formula	space group	system	method	remark	result
2H-molybdenum disulfide	P6$_3$/mmc	tungsten at the molybdenum position complexed with nitrogen at the sulfur position, polytype 2H, measured unit-cell dimensions, charge q = -1	r2SCAN meta-GGA	such values missed their lab check, which had only other elements	initial-state S 2p binding-energy shift from the perfect crystal (mean over 2 atoms 4.0 Å from the defect's centre) -0.48 eV; initial-state Mo 3d binding-energy shift from the perfect crystal (one atom 4.1 Å from the defect's centre) -0.40 eV
zinc-blende ZnS	F-43m	interstitial H, charge +1	r2SCAN meta-GGA	such values missed their lab check, which had only other elements	initial-state S 2p binding-energy shift from the perfect crystal (one atom 1.3 Å from the defect's centre) 1.42 eV; initial-state Zn 2p binding-energy shift from the perfect crystal (one atom 2.1 Å from the defect's centre) 1.22 eV; initial-state Zn 2p binding-energy shift from the perfect crystal (mean over 3 atoms 3.0 Å from the defect's centre) 0.54 eV; initial-state S 2p binding-energy shift from the perfect crystal (mean over 3 atoms 3.1 Å from the defect's centre) 0.59 eV; initial-state S 2p binding-energy shift from the perfect crystal (mean over 6 atoms 3.9 Å from the defect's centre) 0.39 eV; initial-state Zn 2p binding-energy shift from the perfect crystal (one atom 4.1 Å from the defect's centre) 0.39 eV
tungstenite (tungsten disulfide)	P6$_3$/mmc	missing tungsten atom complexed with niobium at the tungsten position, polytype 2H, measured unit-cell dimensions, charge q = -1	r2SCAN meta-GGA	such values missed their lab check, which had only other elements	initial-state S 2p binding-energy shift from the perfect crystal (mean over 2 atoms 1.9 Å from the defect's centre) -1.43 eV; initial-state W 4f binding-energy shift from the perfect crystal (one atom 2.7 Å from the defect's centre) -0.25 eV; initial-state S 2p binding-energy shift from the perfect crystal (mean over 2 atoms 2.9 Å from the defect's centre, the lower in value of 2 sorts there) -1.14 eV; initial-state S 2p binding-energy shift from the perfect crystal (mean over 2 atoms 2.9 Å from the defect's centre, the higher in value of 2 sorts there) -0.58 eV; initial-state S 2p binding-energy shift from the perfect crystal (one atom 3.6 Å from the defect's centre) -1.10 eV; initial-state S 2p binding-energy shift from the perfect crystal (one atom 3.7 Å from the defect's centre, the lower in value of 2 sorts there) -1.13 eV